{"compound": "BaRhBiO6 (barium rhodium bismuth oxide)", "space_group": "P312", "system": "neutral vacant O site (Va_O), 27-atom supercell", "method": "GGA-PBEsol", "theoretical HOMO-LUMO gap [eV]": 0.000}
{"compound": "ordered Mg0.5Cd0.25Zn0.25O", "space_group": "Pm", "system": "neutral vacant Cd site (Va_Cd) (site 2 of 2), 32-atom supercell, referenced to the pure elements", "method": "r2SCAN meta-GGA", "energy of formation [eV]": 5.34}
{"compound": "Ti-Co-Pt-Ga compound TiCoPtGa", "space_group": "I-4m2", "system": "(100) surface plane, 7.7 Å thick layer", "method": "GGA-PBEsol", "theoretical band gap Eg [eV]": 0.00}
{"compound": "Hf-Cu-Zn compound Hf4CuZn", "space_group": "P4/mcc", "system": "neutral Zn-on-Hf antisite defect (Zn_Hf), 24-atom supercell", "method": "HSE06 hybrid DFT", "electronic density of states near the Fermi level (within about 0.4 eV) [states/eV per atom]": 0.733}
{"compound": "HfZrTi2As2", "space_group": "I4mm", "system": "(100) surface, 3.7 Å film", "method": "r2SCAN+SOC", "work function φ [eV]": 3.78}
{"compound": "TaWReS6 (tantalum tungsten rhenium sulfide)", "space_group": "Cm", "system": "free-standing 2D crystal, 3 ML", "method": "HSE12s+SOC", "theoretical minimum direct band gap [eV]": 1.391}
{"compound": "ordered In0.25Ga0.25Al0.5P", "space_group": "I-4", "system": "Cd replacing Al (Cd_Al) (site 2 of 2), 1 of 10 replaced", "method": "PET-OMat-S (machine-learned potential)", "ΔE_sub [eV]": 1.43}
{"compound": "ZrS2Br2", "space_group": "P-1", "system": "sheet, 4 layers", "method": "MGGAC", "electron affinity [eV]": 4.78}
{"compound": "ordered Al0.75In0.25P0.25As0.25Sb0.5", "space_group": "Amm2", "method": "HSE06 hybrid DFT", "hole effective mass mh* harmonically averaged over directions [m_0]": 0.217, "Al4PAsSb2–In4PAsSb2 mixing energy (Amm2 endmembers as reference) [meV/atom]": 20.98}
{"compound": "Sr-Ca-Ag compound SrCaAg3", "space_group": "Cmcm", "method": "GGA-PBEsol", "remark": "without LO-TO splitting", "highest optical phonon frequency at Γ [cm-1]": 176}
{"compound": "Zr-Ti-Cu-Au compound ZrTiCuAu3", "space_group": "Imm2", "method": "GGA-PBEsol", "volume per atom [Å^3/atom]": 16.6}
{"compound": "LaY4Se5 (lanthanum yttrium selenide)", "space_group": "R-3m", "system": "(11-20) surface plane, 4.0 Å thick layer", "method": "r2SCAN meta-GGA", "γ_surf [J m-2]": 0.92}